{"compound": "Sc2TaNbO8", "space_group": "P2", "system": "-2.25% uniaxial strain along [001]", "method": "r2SCANh", "computed smallest direct gap [eV]": 5.138}